Calculated properties

Experimentally, PbSe (Fm-3m) has a smallest direct gap of 0.29 eV (rocksalt, 300 K). Calculations on rock-salt lead(II) selenide (Fm-3m) (started as rocksalt) with HSEsol yield a calculated smallest direct gap of 0.674 eV.
With HSE06@PBE, we obtain for O4SiSn (Cmmm) (+6.75% shear strain between [100] and [010]) a calculated smallest direct gap of 4.089 eV.